Relaxed structures from a DFT study of Bi on Si's site next to interstitial N in Si (Fd-3m)

They can include metastable forms and reference structures, such as a clean host or a free molecule. Learned potentials proposed many of the starting structures, and made any amorphous part.

A periodic cell (BiNSi255, charge +2), relaxed in HSE06:
257
Lattice="-10.8781 10.8781 10.8781 10.8781 -10.8781 10.8781 10.8781 10.8781 -10.8781" pbc="T T T"
Si 10.869 10.882 -10.86
Si 12.234 9.517 -6.809
Si 9.506 12.245 -6.808
Si 8.136 8.153 -5.463
Si 13.598 8.153 -5.46
Si 10.869 10.88 -5.459
Si 5.434 5.443 -5.431
Si 8.149 13.603 -5.447
Si 5.447 16.291 -5.395
Si 9.522 4.087 -4.074
Si 6.796 6.802 -4.077
Si 12.235 6.789 -4.113
Si 4.076 9.517 -4.077
Si 9.488 9.521 -4.124
Si 6.777 12.241 -4.1
Si 4.095 4.111 -4.026
Si 4.068 14.938 -4.049
Si 13.589 5.425 -2.753
Si 10.834 8.136 -2.796
Si 8.13 10.873 -2.759
Si 5.443 2.748 -2.662
Si 10.879 2.722 -2.716
Si 8.154 5.441 -2.718
Si 2.713 5.459 -2.691
Si 5.437 8.16 -2.718
Si 2.719 10.877 -2.717
Si 5.442 13.585 -2.705
Si 2.721 16.284 -2.666
Si 12.17 9.509 -1.47
Si 12.241 4.085 -1.364
Si 17.678 4.068 -1.38
Si 9.516 6.804 -1.371
Si 14.957 6.79 -1.417
Si 6.799 9.522 -1.365
Si 4.078 12.23 -1.352
Si 9.473 12.252 -1.424
Si 4.083 1.367 -1.326
Si 9.543 1.368 -1.329
Si 20.388 1.361 -1.341
Si 1.358 4.087 -1.341
Si 6.808 4.103 -1.327
Si 4.082 6.813 -1.344
Si 1.351 14.932 -1.329
Si 4.079 17.664 -1.326
Si 1.352 20.392 -1.327
Si 13.498 8.106 -0.132
Si 10.805 10.858 -0.108
Si 5.444 0 0.021
Si 10.892 -0.004 0.015
Si 16.305 0.001 0.006
Si 2.715 2.728 0.018
Si 8.164 2.725 0.014
Si 13.595 2.72 -0.007
Si 19.022 2.725 0.007
Si 10.873 5.442 -0.009
Si 16.283 5.419 -0.04
Si -0.007 5.453 0.007
Si 5.439 5.456 0.018
Si 2.718 8.17 0.006
Si 8.161 8.16 -0.006
Si 5.443 10.876 0.001
Si 2.722 13.583 0.015
Si -0.006 16.311 0.014
Si 5.449 16.304 0.016
Si 2.719 19.031 0.021
Si 9.515 9.533 1.349
Si 4.09 -1.371 1.371
Si 9.528 -1.364 1.368
Si 14.949 -1.362 1.361
Si 20.386 -1.362 1.368
Si 1.353 1.366 1.369
Si 6.805 1.363 1.37
Si 12.246 1.361 1.364
Si 17.667 1.36 1.361
Si 4.08 4.089 1.368
Si 9.523 4.086 1.365
Si 14.951 4.075 1.361
Si 1.359 6.808 1.361
Si 6.803 6.813 1.367
Si 12.225 6.804 1.362
Si -1.356 9.524 1.361
Si 4.081 9.526 1.361
Si 1.358 12.229 1.364
Si 6.804 12.235 1.358
Si 4.083 14.947 1.368
Si 1.356 17.67 1.37
Si 2.721 -0.002 2.719
Si 8.161 -0.007 2.719
Si 13.595 -0.003 2.721
Si 19.025 0.001 2.719
Si -0.015 2.733 2.72
Si 5.442 2.726 2.719
Si 10.869 2.708 2.715
Si 16.306 2.715 2.72
Si 2.718 5.45 2.719
Si 8.163 5.448 2.719
Si 13.549 5.401 2.714
Si 0.004 8.169 2.72
Si 5.442 8.172 2.717
Si 10.866 8.164 2.712
Si -2.682 10.926 2.714
Si 2.721 10.88 2.721
Si 8.16 10.876 2.721
Si 0.011 13.606 2.715
Si 5.447 13.589 2.722
Si 2.726 16.314 2.719
Si -0.007 19.033 2.719
Si 14.954 -4.081 4.083
Si 6.806 -1.371 4.072
Si 12.241 -1.364 4.079
Si 17.659 -1.36 4.068
Si 4.08 1.363 4.069
Si 9.518 1.351 4.074
Si 14.945 1.358 4.08
Si 1.352 4.091 4.07
Si 6.803 4.088 4.073
Si 12.208 4.055 4.094
Si 17.658 4.08 4.075
Si -1.362 6.817 4.075
Si 4.079 6.816 4.068
Si 9.516 6.803 4.09
Si 1.361 9.53 4.08
Si 6.8 9.521 4.083
Si 4.083 12.234 4.079
Si -1.336 12.267 4.094
Si -4.084 14.959 4.09
Si 1.367 14.957 4.074
Si -1.369 17.672 4.073
Si 14.792 6.673 4.234
Si -3.954 9.683 4.234
Si 12.142 9.387 4.276
Si 8.17 -2.732 5.425
Si 13.598 -2.721 5.441
Si 5.444 -0.001 5.418
Si 10.884 -0.001 5.432
Si 16.302 -0.003 5.43
Si 2.716 2.728 5.419
Si 8.167 2.724 5.422
Si 13.593 2.714 5.447
Si -0.006 5.448 5.431
Si 5.444 5.461 5.416
Si 2.722 8.173 5.43
Si 8.154 8.163 5.447
Si 0.004 10.882 5.447
Si 5.44 10.877 5.441
Si 2.72 13.591 5.432
Si -0.005 16.308 5.422
Si 10.87 5.436 5.453
Si -2.694 8.15 5.483
Si 10.837 10.89 5.533
Si -2.718 13.605 5.453
Si 13.562 8.097 5.613
Si -5.378 10.913 5.613
Si 6.806 -4.087 6.78
Si 12.243 -4.092 6.79
Si 4.076 -1.357 6.768
Si 9.527 -1.367 6.78
Si 1.349 1.369 6.769
Si 6.808 1.362 6.765
Si 12.233 1.355 6.804
Si -1.371 4.09 6.782
Si 4.075 4.109 6.754
Si 9.509 4.075 6.804
Si -4.086 6.805 6.823
Si 1.356 6.82 6.778
Si 6.795 6.8 6.801
Si -1.341 9.529 6.829
Si 4.08 9.521 6.801
Si 1.364 12.242 6.804
Si 6.81 12.231 6.79
Si 4.085 14.948 6.78
Si 12.186 6.742 6.907
Si -6.791 9.51 6.874
Si 9.486 9.501 6.852
Si -4.023 12.289 6.907
Si 8.159 -5.44 8.148
Si 5.437 -2.718 8.119
Si 10.885 -2.721 8.142
Si 2.713 0.006 8.116
Si 8.172 0.008 8.125
Si -0.008 2.727 8.128
Si 5.46 2.763 8.082
Si 2.724 5.467 8.119
Si 5.439 13.59 8.142
Si 10.867 -8.148 8.189
Si 10.875 2.718 8.162
Si -2.717 5.436 8.165
Si 8.156 5.443 8.16
Si -5.428 8.147 8.21
Si 0.012 8.155 8.174
Si 5.437 8.16 8.16
Si 10.849 8.154 8.216
Si -8.161 10.88 8.208
Si -2.687 10.876 8.212
Si 2.72 10.878 8.161
Si 8.138 10.883 8.187
Si 4.087 1.426 9.408
Si 9.528 -4.081 9.498
Si 6.807 -1.36 9.461
Si 12.236 -1.363 9.514
Si 9.512 1.356 9.514
Si -4.076 4.077 9.526
Si 1.345 4.124 9.454
Si 6.793 4.081 9.507
Si -1.359 6.795 9.526
Si 4.075 6.798 9.513
Si 1.367 9.519 9.526
Si 6.784 9.515 9.534
Si 4.082 12.239 9.514
Si 9.494 6.789 9.552
Si -4.067 9.518 9.552
Si 5.49 0.099 10.746
Si 8.177 -2.686 10.838
Si 2.739 2.792 10.77
Si 10.877 0.002 10.871
Si -2.711 2.71 10.875
Si 8.155 2.724 10.869
Si 0.009 5.43 10.875
Si 5.437 5.436 10.872
Si -2.707 8.148 10.895
Si 2.721 8.154 10.879
Si 8.141 8.158 10.896
Si 3.749 -1.03 11.776
Si 1.434 1.285 11.972
Si 6.844 -4.125 12.112
Si 9.5 -6.781 12.234
Si 6.793 1.372 12.24
Si -1.279 3.998 12.234
Si 4.064 4.082 12.227
Si 9.51 4.074 12.243
Si -4.043 6.762 12.247
Si 1.362 6.793 12.236
Si 6.784 6.793 12.245
N 2.634 0.084 12.515
Si 8.136 -5.417 13.613
Bi 5.229 -2.51 13.586
Si 0.135 2.583 13.574
Si 5.433 2.731 13.59
Si -2.664 5.382 13.591
Si 2.721 5.437 13.599
Si 8.149 5.434 13.597
Si -5.416 8.135 13.595
Si 0.007 8.15 13.6
Si 5.425 8.155 13.595
Si 2.792 -0.073 14.199
Si -1.327 1.332 14.948
Si 1.387 4.045 14.948
Si -6.788 6.791 14.95
Si -4.058 4.062 14.951
Si -1.343 6.777 14.951
Si 4.211 1.455 15.154
Si -2.694 2.706 16.308
Si -5.427 5.427 16.303
Si 0.013 5.413 16.308
Si 2.706 2.76 16.411
Si 1.359 1.36 17.733
Si -1.353 4.071 17.675

A periodic cell (BiNSi255, charge +1, net moment 1 μB), relaxed in HSE06:
257
Lattice="-10.8781 10.8781 10.8781 10.8781 -10.8781 10.8781 10.8781 10.8781 -10.8781" pbc="T T T"
Si 10.872 10.879 -10.864
Si 12.235 9.516 -6.807
Si 9.509 12.242 -6.809
Si 8.136 8.153 -5.462
Si 13.599 8.154 -5.456
Si 10.87 10.879 -5.457
Si 5.432 5.441 -5.429
Si 8.148 13.601 -5.449
Si 5.443 16.3 -5.409
Si 9.521 4.086 -4.075
Si 6.795 6.801 -4.078
Si 12.237 6.789 -4.106
Si 9.489 9.52 -4.122
Si 6.775 12.24 -4.103
Si 4.071 14.943 -4.057
Si 4.088 4.113 -4.025
Si 10.835 8.139 -2.791
Si 8.126 10.874 -2.762
Si 5.443 2.745 -2.67
Si 10.88 2.724 -2.715
Si 8.154 5.441 -2.717
Si 13.595 5.433 -2.739
Si 2.718 5.461 -2.687
Si 5.437 8.161 -2.717
Si 2.718 10.877 -2.718
Si 5.441 13.588 -2.71
Si 2.72 16.282 -2.668
Si 12.167 9.512 -1.462
Si 12.241 4.087 -1.36
Si 17.678 4.06 -1.386
Si 9.516 6.804 -1.369
Si 6.8 9.521 -1.363
Si 4.078 12.232 -1.355
Si 9.465 12.255 -1.43
Si 4.083 1.365 -1.335
Si 9.544 1.367 -1.329
Si 20.39 1.36 -1.344
Si 1.359 4.085 -1.344
Si 6.805 4.1 -1.331
Si 4.081 6.817 -1.341
Si 1.351 14.931 -1.329
Si 4.079 17.666 -1.333
Si 1.354 20.392 -1.335
Si 13.504 8.127 -0.114
Si 10.799 10.871 -0.113
Si 5.443 0 0.016
Si 10.893 -0.003 0.016
Si 16.302 0 0.009
Si 2.718 2.725 0.014
Si 8.165 2.726 0.012
Si 13.598 2.722 -0.005
Si 19.027 2.722 0.005
Si -0.003 5.448 0.005
Si 10.875 5.447 -0.004
Si 16.303 5.412 -0.04
Si 5.441 5.456 0.017
Si 2.718 8.173 0.009
Si 8.164 8.163 -0.002
Si 5.443 10.878 -0.001
Si 2.721 13.582 0.016
Si -0.007 16.31 0.012
Si 5.446 16.308 0.013
Si 2.719 19.032 0.016
Si 9.522 9.535 1.35
Si 9.527 -1.364 1.366
Si 14.946 -1.362 1.362
Si 20.388 -1.362 1.366
Si 1.366 1.353 1.366
Si 6.805 1.363 1.367
Si 12.247 1.362 1.364
Si 17.668 1.36 1.36
Si -1.353 4.071 1.358
Si 4.081 4.087 1.366
Si 9.522 4.088 1.365
Si 14.955 4.08 1.36
Si 1.359 6.807 1.36
Si 6.805 6.811 1.366
Si 12.227 6.812 1.366
Si -1.361 9.52 1.36
Si 4.081 9.529 1.362
Si 1.357 12.228 1.364
Si 6.804 12.237 1.357
Si 4.083 14.948 1.366
Si 1.356 17.67 1.367
Si 2.729 -0.01 2.719
Si 8.161 -0.007 2.719
Si 13.592 -0.003 2.723
Si 19.026 0 2.718
Si 0.005 2.714 2.717
Si 5.443 2.725 2.719
Si 10.87 2.71 2.716
Si 16.307 2.717 2.719
Si -2.706 5.425 2.729
Si 2.719 5.448 2.718
Si 8.165 5.449 2.723
Si 13.557 5.41 2.715
Si 0.002 8.168 2.719
Si 5.444 8.171 2.715
Si 10.878 8.177 2.725
Si -2.691 10.918 2.715
Si 2.721 10.883 2.723
Si 8.163 10.878 2.719
Si 0.009 13.605 2.716
Si 5.447 13.592 2.722
Si 2.725 16.314 2.719
Si -0.007 19.032 2.719
Si 6.805 -1.37 4.073
Si 12.238 -1.365 4.081
Si 17.659 -1.361 4.066
Si 4.081 1.362 4.071
Si 9.518 1.353 4.074
Si 14.944 1.36 4.078
Si 1.355 4.088 4.069
Si 6.804 4.087 4.074
Si 12.211 4.061 4.089
Si 17.662 4.08 4.073
Si -1.361 6.813 4.073
Si 4.08 6.816 4.066
Si 9.52 6.809 4.088
Si 1.359 9.531 4.078
Si 6.803 9.52 4.08
Si 4.083 12.237 4.081
Si -1.342 12.264 4.089
Si -4.09 14.955 4.088
Si 1.366 14.957 4.074
Si -1.368 17.671 4.074
Si 14.805 6.7 4.216
Si -3.981 9.67 4.216
Si 12.153 9.419 4.272
Si 8.168 -2.731 5.428
Si 13.6 -2.723 5.437
Si 5.443 -0.002 5.423
Si 10.88 -0.001 5.435
Si 16.3 -0.003 5.427
Si 2.717 2.727 5.421
Si 8.166 2.722 5.426
Si 13.592 2.717 5.445
Si -0.004 5.449 5.429
Si 5.444 5.461 5.416
Si 2.722 8.175 5.427
Si 8.156 8.165 5.449
Si 0.002 10.883 5.445
Si 5.442 10.875 5.437
Si 2.72 13.595 5.435
Si -0.003 16.309 5.426
Si 10.872 5.439 5.452
Si -2.703 8.154 5.469
Si 10.832 10.884 5.522
Si -2.72 13.603 5.452
Si 13.548 8.105 5.595
Si -5.386 10.927 5.595
Si 6.805 -4.086 6.785
Si 12.248 -4.093 6.786
Si 4.076 -1.357 6.775
Si 9.523 -1.366 6.787
Si 14.954 -1.362 6.8
Si 1.35 1.369 6.772
Si 6.808 1.36 6.772
Si 12.232 1.357 6.803
Si -1.371 4.09 6.779
Si 4.077 4.108 6.756
Si 9.511 4.076 6.803
Si -4.088 6.806 6.815
Si 1.357 6.822 6.775
Si 6.795 6.802 6.8
Si -1.346 9.526 6.821
Si 4.08 9.521 6.8
Si 1.362 12.242 6.803
Si 6.812 12.227 6.786
Si 4.085 14.952 6.787
Si 12.196 6.743 6.903
Si -6.795 9.514 6.856
Si 9.484 9.509 6.853
Si -4.024 12.279 6.903
Si 8.161 -5.442 8.149
Si 5.437 -2.718 8.128
Si 10.892 -2.724 8.136
Si 2.712 0.007 8.123
Si 8.164 0.001 8.139
Si -0.011 2.73 8.127
Si 5.458 2.762 8.087
Si 2.723 5.471 8.116
Si 5.443 13.583 8.136
Si 10.871 -8.153 8.183
Si 10.873 2.717 8.163
Si -2.72 5.439 8.16
Si 8.156 5.443 8.161
Si -5.433 8.152 8.197
Si 0.009 8.156 8.168
Si 5.436 8.16 8.161
Si 10.852 8.154 8.208
Si -8.162 10.881 8.196
Si -2.685 10.877 8.21
Si 2.72 10.879 8.16
Si 8.135 10.879 8.191
Si 4.085 1.43 9.416
Si 1.342 4.132 9.448
Si 4.085 -4.08 9.483
Si 9.537 -4.081 9.492
Si 6.799 -1.366 9.483
Si 12.236 -1.363 9.514
Si 9.509 1.356 9.518
Si -4.078 4.08 9.522
Si 6.792 4.081 9.509
Si -1.361 6.797 9.522
Si 4.076 6.797 9.515
Si 9.497 6.791 9.547
Si -4.069 9.518 9.545
Si 1.365 9.519 9.523
Si 6.78 9.515 9.537
Si 4.082 12.239 9.514
Si 8.185 -2.707 10.838
Si 5.47 0.093 10.764
Si 2.726 2.798 10.765
Si 10.875 -0.001 10.873
Si -2.715 2.715 10.873
Si 8.149 2.722 10.874
Si 0.004 5.433 10.873
Si 5.434 5.433 10.876
Si -2.711 8.15 10.891
Si 2.718 8.154 10.878
Si 8.141 8.156 10.895
Si 3.715 -0.997 11.824
Si 1.406 1.313 11.976
Si 6.898 -4.179 12.113
Si 6.785 1.37 12.244
Si -1.288 4.007 12.235
Si 4.062 4.074 12.228
Si 9.509 4.074 12.243
Si -4.046 6.765 12.246
Si 1.36 6.793 12.235
Si 6.785 6.791 12.244
Si -6.784 9.503 12.246
N 2.589 0.129 12.506
Bi 5.256 -2.537 13.514
Si 0.122 2.597 13.565
Si 5.42 2.719 13.603
Si -2.67 5.388 13.59
Si 2.719 5.434 13.597
Si 8.147 5.432 13.601
Si -5.416 8.135 13.595
Si 0.005 8.15 13.6
Si 5.425 8.153 13.593
Si 2.926 -0.207 14.166
Si -1.328 1.338 14.947
Si 1.381 4.047 14.947
Si -4.061 4.065 14.953
Si -6.789 6.792 14.951
Si -1.346 6.78 14.953
Si 4.076 6.794 14.958
Si 4.178 1.444 15.15
Si -2.695 2.707 16.305
Si -5.428 5.429 16.306
Si 0.012 5.414 16.305
Si 2.713 2.765 16.4
Si 1.357 1.362 17.718
Si -1.352 4.071 17.675

A periodic cell (BiNSi255), relaxed in HSE06:
257
Lattice="-10.8781 10.8781 10.8781 10.8781 -10.8781 10.8781 10.8781 10.8781 -10.8781" pbc="T T T"
Si 10.874 10.869 -10.87
Si 8.152 10.87 -8.154
Si 12.235 9.505 -6.811
Si 9.512 12.234 -6.8
Si 13.592 8.134 -5.461
Si 10.873 10.862 -5.457
Si 5.476 5.436 -5.376
Si 10.874 5.443 -5.445
Si 8.16 8.153 -5.432
Si 5.442 10.876 -5.435
Si 4.081 4.077 -4.051
Si 14.954 4.072 -4.074
Si 12.235 6.794 -4.08
Si 9.519 9.516 -4.078
Si 6.802 12.238 -4.078
Si 4.085 14.96 -4.074
Si 6.826 6.804 -4.039
Si 4.098 9.564 -4.012
Si 5.441 2.717 -2.702
Si 2.718 5.44 -2.7
Si 8.176 5.441 -2.694
Si 13.596 5.437 -2.719
Si 5.451 8.165 -2.694
Si 10.879 8.156 -2.717
Si 2.718 10.91 -2.684
Si 8.16 10.877 -2.717
Si 5.446 13.601 -2.714
Si 2.721 16.318 -2.719
Si 12.234 4.078 -1.363
Si 14.949 6.797 -1.354
Si 1.361 14.965 -1.354
Si 20.391 1.35 -1.344
Si 4.074 1.357 -1.349
Si 1.353 4.078 -1.348
Si 6.8 4.083 -1.349
Si 17.656 4.072 -1.337
Si 4.08 6.805 -1.348
Si 9.532 6.8 -1.344
Si 1.361 9.526 -1.345
Si 6.808 9.523 -1.344
Si 4.085 12.258 -1.337
Si 1.357 20.382 -1.344
Si 5.435 0 0.004
Si 10.862 0.034 -0.032
Si 2.713 2.72 0.007
Si 8.158 2.723 0.004
Si 13.594 2.715 -0.002
Si 19.03 2.714 0.009
Si -0.005 5.439 0.009
Si 5.437 5.445 0.007
Si 10.89 5.439 0.008
Si 16.305 5.44 0.011
Si 2.719 8.163 0.009
Si 8.167 8.162 0.009
Si 0 10.881 0.007
Si 5.443 10.883 0.009
Si 2.717 13.609 0.011
Si -0.003 16.317 0.001
Si 2.718 19.024 0.008
Si 9.309 -1.151 1.249
Si 1.354 1.357 1.363
Si 6.74 1.418 1.36
Si 12.233 1.356 1.358
Si 17.673 1.352 1.364
Si -1.365 4.078 1.365
Si 4.048 4.11 1.36
Si 9.522 4.082 1.359
Si 14.952 4.076 1.361
Si 1.341 6.817 1.363
Si 6.801 6.804 1.363
Si 12.247 6.8 1.365
Si 4.08 9.523 1.365
Si 9.524 9.525 1.361
Si 1.358 12.242 1.365
Si 6.806 12.241 1.364
Si 4.081 14.962 1.361
Si 1.357 17.666 1.365
Si 2.716 -0.005 2.716
Si 13.622 0.021 2.722
Si 8.067 0.09 2.739
Si -0.006 2.717 2.721
Si 10.885 2.724 2.716
Si 16.325 2.729 2.718
Si 5.396 2.762 2.718
Si -2.719 5.444 2.722
Si 8.162 5.442 2.716
Si 13.61 5.442 2.722
Si 2.696 5.461 2.722
Si -0.018 8.175 2.721
Si 5.441 8.163 2.721
Si 10.884 8.164 2.713
Si 2.713 10.877 2.722
Si 8.166 10.884 2.724
Si -0.005 13.597 2.724
Si 5.429 13.589 2.718
Si 2.716 16.304 2.722
Si -0.006 19.029 2.713
Si 6.785 -1.362 4.074
Si 17.673 -1.376 4.081
Si 4.073 1.361 4.07
Si 9.52 1.372 4.074
Si 14.977 1.375 4.082
Si -4.077 4.085 4.078
Si 1.352 4.081 4.077
Si 6.797 4.085 4.07
Si 12.255 4.079 4.071
Si -1.364 6.806 4.081
Si 4.076 6.805 4.077
Si 9.531 6.801 4.067
Si 1.351 9.522 4.081
Si 6.802 9.524 4.078
Si -1.372 12.243 4.081
Si 4.072 12.235 4.078
Si 1.356 14.95 4.087
Si 6.783 14.937 4.082
Si -1.363 17.677 4.076
Si 4.079 17.659 4.071
Si 9.428 -4.158 4.174
Si 15.013 -4.003 4.246
Si 12.316 -1.27 4.174
Si 5.431 -0.007 5.428
Si -2.724 2.722 5.437
Si 2.715 2.716 5.428
Si 8.164 2.727 5.428
Si 13.605 2.722 5.442
Si -5.43 5.441 5.447
Si -0.004 5.442 5.437
Si 5.442 5.442 5.428
Si 10.902 5.443 5.417
Si -2.723 8.166 5.441
Si 2.716 8.162 5.437
Si 8.174 8.163 5.421
Si -0.008 10.881 5.441
Si 5.436 10.882 5.437
Si -2.74 13.607 5.428
Si 2.716 13.588 5.447
Si 8.16 13.594 5.443
Si 5.436 16.309 5.442
Si 10.822 -5.455 5.544
Si 8.13 -2.711 5.465
Si 13.613 -2.664 5.544
Si 10.869 0.028 5.465
Si 6.778 -4.083 6.817
Si 12.229 -4.071 6.836
Si 4.077 -1.395 6.764
Si 9.52 -1.363 6.806
Si 1.358 1.336 6.767
Si 6.81 1.348 6.771
Si 12.24 1.379 6.817
Si -1.366 4.083 6.793
Si 4.086 4.072 6.78
Si 9.552 4.081 6.764
Si -4.071 6.802 6.809
Si 1.365 6.793 6.795
Si 6.822 6.8 6.767
Si 12.241 6.8 6.798
Si -1.361 9.519 6.803
Si 4.075 9.524 6.793
Si 9.52 9.516 6.8
Si -4.087 12.245 6.796
Si 1.356 12.229 6.809
Si 6.798 12.233 6.801
Si -1.372 14.971 6.783
Si 9.472 -6.818 6.866
Si 2.713 -0.052 8.1
Si -0.009 2.688 8.111
Si 5.456 2.702 8.121
Si 2.73 5.427 8.142
Si 8.21 5.445 8.1
Si -5.46 8.165 8.135
Si 5.469 8.167 8.111
Si -0.007 13.618 8.135
Si 10.871 -8.171 8.184
Si 8.126 -5.438 8.194
Si 5.425 -2.722 8.165
Si 10.87 -2.712 8.184
Si 8.158 -0.001 8.156
Si 10.88 2.733 8.165
Si -2.702 5.448 8.179
Si 0.006 8.152 8.155
Si 10.879 8.157 8.161
Si -8.161 10.86 8.184
Si -2.725 10.883 8.152
Si 2.71 10.86 8.179
Si 8.159 10.876 8.161
Si 5.435 13.59 8.164
Si 4.108 1.269 9.42
Si 6.889 4.05 9.42
Si 9.51 -4.082 9.533
Si 1.36 -1.361 9.516
Si 6.805 -1.369 9.515
Si -1.356 1.36 9.514
Si 9.527 1.353 9.515
Si 1.367 4.013 9.453
Si -4.069 4.082 9.525
Si -6.798 6.802 9.515
Si -1.324 6.803 9.545
Si 4.145 6.79 9.453
Si 9.518 6.797 9.516
Si -4.108 9.52 9.488
Si 1.355 9.482 9.545
Si 6.798 9.513 9.514
Si 4.075 12.226 9.525
Si -1.362 12.266 9.488
Si 2.744 2.594 10.739
Si 5.564 5.413 10.739
Si 0.037 5.367 10.848
Si 2.791 8.121 10.848
Si -2.754 8.174 10.846
Si 2.718 -2.717 10.879
Si 8.155 -2.72 10.885
Si 0.005 0.008 10.879
Si 5.445 -0.012 10.867
Si -2.708 2.721 10.884
Si 8.169 2.712 10.867
Si -5.435 5.442 10.876
Si 8.15 8.152 10.879
Si 5.436 10.866 10.884
Si 4.165 3.992 11.925
Si 1.816 6.342 12.02
Si 6.794 -4.078 12.243
Si 4.082 -1.359 12.235
Si 9.5 -1.343 12.241
Si 1.385 1.365 12.225
Si 6.771 1.387 12.228
Si 9.517 4.076 12.235
Si -4.076 6.803 12.236
Si 6.793 6.772 12.225
Si -6.802 9.514 12.237
Si 9.511 9.511 12.239
Si -1.342 4.076 12.25
Si 4.082 9.5 12.25
N 3.019 5.139 12.467
Bi 0.051 8.107 13.379
Si 5.439 -2.715 13.602
Si 2.722 0 13.595
Si 8.136 0.022 13.592
Si 0.027 2.725 13.605
Si 5.384 2.773 13.56
Si -2.741 5.414 13.6
Si 8.157 5.436 13.595
Si 5.433 8.131 13.605
Si -5.444 8.151 13.594
Si 2.522 5.635 14.054
Si 4.066 1.382 14.944
Si 6.775 4.092 14.944
Si 4.086 -4.077 14.965
Si 1.359 -1.357 14.954
Si 6.793 -1.349 14.959
Si -1.345 1.363 14.959
Si 1.282 4.023 15.124
Si 2.715 -2.716 16.311
Si 0.004 -0.002 16.324
Si 5.428 0.019 16.306
Si 2.722 2.682 16.38
Si 4.065 -1.348 17.661
Si 1.354 1.332 17.717
